Computed values

Compound; Space group; Case; Theory; Remark; Result
V_O–2F complex near the interface of a-Al2O3 on a-InGaZn4O7; -; distance from interface 2 into the amorphous InGaZn4O7: 0.2 Å; DFT-HSE06; "one site in one model; a lower structure may be missing; not checked against measurements"; "binding energy (positive if bound) relative to 2 separate atoms of interstitial F 7.0 Å into the amorphous InGaZn4O7 (Fermi level at the VBM of amorphous InGaZn4O7) -3.45 eV; binding energy (positive if bound) relative to 2 separate atoms of interstitial F 7.0 Å into the amorphous InGaZn4O7 (Fermi level at mid-gap of amorphous InGaZn4O7) 1.50 eV"
non-crystalline InGaZnO4; -; "O atom (bonded to 1 In, 1 Ga and 2 Zn; 3.05 Å from the defect) at interstitial H (charge -1; as H on metal; nearest metals Zn at 1.6 Å, Zn at 1.8 Å, Ga at 2.6 Å, Zn at 2.7 Å and In at 3.2 Å)"; LAK on r2SCAN geometries; "such values missed their lab check; a learned potential made the glass; usually not the lowest form at this charge"; quadrupole coupling C_Q of ¹⁷O 2.55 MHz
aqueous cleavage of the Si-O bond of Si(CH3)3-OSi(OH)3 (a cluster model of a silylated oxide or low-k film) by water (helped by H3PO4); -; direct reaction in 1 M etchant without forming an adduct, 3 extra explicit solvent waters; PBE0-D3(BJ)/SMD//B3LYP-D4; this method missed its lab check; "Gibbs energy barrier at 25 °C (largest rise from the reactants or any minimum reached first) 99.3 kJ/mol; log10 of the Eyring rate per bond in s⁻¹ (25 °C, 1 mol/L of etchant) -4.6"
gaseous RhBr2⁺; -; triplet, cation of: rhodium dibromide; ωB97X-D3(BJ); a ground state's spin is unsure; "Hirshfeld charge on the Rh atom 0.67 e; Hirshfeld charge on each Br atom 0.17 e; Hirshfeld spin population on the Rh atom 1.38; Hirshfeld spin population on each Br atom 0.31"
gaseous TaI5; -; -; PBE0-D3(BJ); -; "dipole moment 0.00 D; HOMO energy -7.27 eV; calculated HOMO-LUMO gap 3.41 eV; zero-point energy 8.3 kJ/mol; standard entropy at 298 K 478 J/(mol K); harmonic wavenumber of the strongest infrared band 197 cm-1"
gaseous Co(SiH3); -; name: (silyl)cobalt; CCSD(T)//ωB97X-D3(BJ); "not checked against measurements; a ground state's spin is unsure"; "adiabatic electron affinity 0.81 eV; anion vertical detachment energy 1.05 eV"
Si on Mo's site in a stack of amorphous Al2O3 between Mo(110) electrodes with 6.2 more O per nm²; -; in the electrode's outer plane at interface 1, at a site bonded to 6 Mo + 3 O, 8.9×10¹³ per cm²; DFT-r2SCAN; "one site in one model; not checked against measurements"; formation energy at the electrode's Fermi level (against Si and bcc Mo) -0.19 eV
amorphous In-Ga-Zn oxide (In:Ga:Zn = 1:1:2); -; "O atom (bonded to 1 In and 2 Ga; 1.74 Å from the defect) at interstitial H (charge +1; as a hydroxyl; nearest metals Zn at 2.3 Å, Zn at 2.5 Å, Ga at 2.5 Å, In at 2.9 Å and Ga at 3.0 Å)"; DFT-r2SCAN; "such values missed their lab check; a learned potential made the glass"; "quadrupole coupling C_Q of ¹⁷O -3.86 MHz; field-gradient asymmetry η 0.44"
extra Rh atom in OSG (SiCOH) with a methyl group on every Si; -; energetically preferred site of each cell, arithmetic mean over cells; DFT-r2SCAN; "not checked against measurements; the glass is a bond-switching model"; "transition level above valence band (+2/+1) 0.20 eV; transition level above valence band (+1/0) 2.25 eV; transition level above valence band (0/-1) 4.30 eV"
amorphous Ga-Zn mixed oxide with a molar Ga-to-Zn ratio of 1:2; -; "Zn atom (neighbours O at 1.90, 1.97, 2.01 and 2.07 Å; nearest metal Ga at 2.74 Å; 2.32 Å from the defect) at interstitial H (charge 0; as H on metal; nearest metals Zn at 1.8 Å, Zn at 2.3 Å, Zn at 2.4 Å, Ga at 2.7 Å and Ga at 2.8 Å)"; LAK on r2SCAN geometries; "a learned potential made the glass; the structure isn't a minimum in HSE06; the isotropic part lacks core polarization; this form is never the stable one in HSE06"; "isotropic ⁶⁷Zn hyperfine coupling -13.0 MHz; principal ⁶⁷Zn hyperfine value (smallest in size) -11.0 MHz; principal ⁶⁷Zn hyperfine value (middle in size) -13.3 MHz; principal ⁶⁷Zn hyperfine value (largest in size) -14.8 MHz"
amorphous In-Ga mixed oxide with a molar In-to-Ga ratio of 1:1; -; "In atom (bonded to 5 O; 2.87 Å from the defect) at interstitial H (charge +1; as a hydroxyl; nearest metals Ga at 2.4 Å, In at 2.6 Å, In at 2.6 Å, In at 2.9 Å and In at 3.2 Å)"; DFT-r2SCAN; "such values missed their lab check, which had only other elements; a learned potential made the glass"; "quadrupole coupling C_Q of ¹¹⁵In -183 MHz; field-gradient asymmetry η 0.79"
β-trisilicon tetranitride; -; vacancy-Mg pair (V_N–Mg_Si), N site type: 3 × Si at mean 1.73 Å, spin polarization 0 μB at q = -1 and 1 μB at q = -2; DFT-HSE06; such values missed their lab check; "relaxation energy (charge -1, from the geometry of charge -2) 0.96 eV; Huang Rhys factor (charge -1, from the geometry of charge -2) 23; effective phonon energy (charge -1, along the -1/-2 configuration coordinate) 36 meV; relaxation energy (charge -2, from the geometry of charge -1) 0.99 eV; Huang Rhys factor (charge -2, from the geometry of charge -1) 22; effective phonon energy (charge -2, along the -1/-2 configuration coordinate) 38 meV"
amorphous In-Ga mixed oxide with a molar In-to-Ga ratio of 2:1; -; "O atom (bonded to 3 In; 3.41 Å from the defect) at an O vacancy (charge +2; the missing O was bonded to 3 In and 1 Ga; nearest metals Ga at 2.1 Å, In at 2.2 Å, In at 2.6 Å, In at 2.6 Å and Ga at 3.3 Å)"; DFT-r2SCAN; "such values missed their lab check; a learned potential made the glass"; "quadrupole coupling C_Q of ¹⁷O 5.42 MHz; field-gradient asymmetry η 0.51"
gas-phase reaction Mg(NEtMe)2 + NH3 → Mg(NH2)(NEtMe) + HNEtMe; -; -; ωB97M-V//PBE0-D3(BJ); "not checked against measurements; the saddle lies below the separated products; the reactants first form a complex; the barrier from the reactants' complex may be much higher"; "activation enthalpy at 298 K (one step, from separated reactants) -51.2 kJ/mol; Gibbs energy of activation at 298 K and 1 bar (one step, from separated reactants) -6 kJ/mol; Gibbs energy of activation at 500 K and 1 bar (one step, from separated reactants) 26 kJ/mol; Gibbs energy of activation at 700 K and 1 bar (one step, from separated reactants) 56 kJ/mol"
ScF3(100), fivefold site; -; ligand transfer F* + BCl3 → Cl* + BFCl2, which hands Cl to a top Sc atom (originally bonded to 5 F), 1.62 nm² slab cell; rev-vdW-DF2//r2SCAN+rVV10; not checked against measurements; "adsorption energy before reaction (negative if bound) -0.95 eV; reaction energy (from the separated reactants to the separated products) -0.42 eV; reaction energy (from the separated reactants to the adsorbed products, before desorption) -1.40 eV; desorption energy of the gaseous product 0.98 eV"
near-interfacial dangling bond on a C atom that replaces a top-layer Si and bonds to three other C atoms in SiO2-covered polar-face 4H-SiC (model 4); -; 0.9 Å into the 4H-SiC from interface 1, the Si face, (0001), of 4H-SiC against SiO2, total charge 0, reaction: C-H → bare C + H on a nearby anion; DFT-HSE06; "one path at one site in one model; the products have a lower arrangement; this method missed its lab check"; "reverse barrier 0.13 eV; reaction energy (final less initial state) 3.94 eV"
amorphous In-Ga-Zn-O (In:Ga:Zn = 2:1:2); -; "O atom (neighbours Zn at 1.93 Å (which has 3 O), In at 2.04 Å (5 O), In at 2.09 Å (5 O); 3.02 Å from the defect) at an O vacancy (charge +1; the missing O was bonded to 1 In and 3 Zn; nearest metals Zn at 1.5 Å, Zn at 2.1 Å, In at 2.5 Å, Zn at 3.5 Å and Ga at 3.6 Å)"; HSE06 on r2SCAN geometries; "a learned potential made the glass; it may ionize in a larger cell; this form is never the stable one in HSE06"; "net s spin on the atom (in its PAW sphere) 0.004 electrons; net p spin on the atom (in its PAW sphere) 0.033 electrons"
Ni5Al3; Cmmm, no. 65; stoichiometric composition, lattice parameter a smaller than b; PBEsol + transition-state theory with r2SCAN vibrations; "the same calculation in r2SCAN missed its lab check on diffusion in compounds; a lower path may exist"; "Arrhenius activation energy at 300 °C of the net-transport (not tracer) diffusivity of whole formula units (along b) 3.66 eV; log10 of the net-transport (not tracer) diffusivity of whole formula units in cm²/s at 100 °C (along b) -48.7; log10 of the net-transport (not tracer) diffusivity of whole formula units in cm²/s at 300 °C (along b) -31.5; log10 of the net-transport (not tracer) diffusivity of whole formula units in cm²/s at 400 °C (along b) -26.7"
Mo(OH) on Si-terminated hexagonal MoSi2(10-11); -; -; optB88-vdW//rev-vdW-DF2; the same calculation in rev-vdW-DF2 missed its lab check; formation energy (against Mo(s), H2O(g) and H2(g)) -0.52 eV
the reaction MoOI2* → MoI2* + O* on Mo(321); -; -; harmonic transition-state theory on optB88-vdW//rev-vdW-DF2; "the same calculation in rev-vdW-DF2 missed its lab check on barriers; a bond is so stretched that an adsorbate may be little more than its pieces; the barrier may be far too high, as the path may not begin at the reactant's lowest pose"; "log10 of the forward rate constant in s⁻¹ (200 °C) 7.2; log10 of the forward rate constant in s⁻¹ (300 °C) 8.1; log10 of the forward rate constant in s⁻¹ (400 °C) 8.8"
Gd+Nb co-substituted ZrO2 with the tetragonal P42/nmc structure (cation-site fractions: 3.12% Gd, 3.12% Nb); -; relaxed lattice parameters and positions (zero stress), one Zr30GdNbO64 SQS, no configurational averaging; r2SCAN+rVV10; not checked against measurements; "Hill bulk modulus 191 GPa; Hill shear modulus 71 GPa"
Ir; Fm-3m; Fe on Ir's site; DFT-PBEsol; -; local magnetic moment of the Fe defect atom along the cell's 2.38 μB
α-cristobalite SiO2 (101) with silanol number αOH = 4.9 nm⁻² (single silanols); -; "O atom (in C6H18N3O3Sn; bonded to 2 O) of the adsorbed product of the step O-Sn(NMe2)3* + O3 → O-Sn(NMe2)2(NMeCH2-OOOH)* (earlier: Sn(NMe2)4 binds at O-H and loses NMe2 as HNMe2), adsorbed at an areal density of 0.61/nm²"; PBEsol ΔSCF on r2SCAN+rVV10 geometries; "its lab check passed, but had no case like this; the product may have lower forms; less sure, as electrons probably drifted into a level that the hole pulls down"; "core-level O 1s binding energy (from the vacuum level of the adsorbate-free surface, calibrated to one measured line) 540.97 eV; core-level O 1s binding-energy shift (relative to the substrate's own line) 3.03 eV"
Re2Al; I4/mmm, no. 139; 0.2 at% Re above stoichiometry; RPBE + dilute-defect thermodynamics; "the same calculation in r2SCAN missed its lab check on diffusion in compounds; a lower path may exist"; "effective activation energy at 300 °C of diffusion by the Al antisite-vacancy pair, formation plus migration (along c) 8.69 eV; effective activation energy at 300 °C of diffusion by the divacancy, formation plus migration (along c) 8.74 eV; effective activation energy at 300 °C of diffusion by the Al interstitial, formation plus migration (along c) 9.10 eV; effective activation energy at 300 °C of diffusion by the Re interstitial, formation plus migration (along c) 8.00 eV"